a-InGaZnO4 at a low density of 5.24 g/cm³, Ga atom (neighbours O at 1.79, 1.81, 1.85 and 1.86 Å; nearest metal In at 2.88 Å), defect-free, melt-quenched sample 6 by HSE06 ΔSCF on r2SCAN geometries (remark: not checked against measurements; a learned potential made the glass) => ΔBE(Ga 2p) relative to the Ga mean in the defect-free film -0.33 eV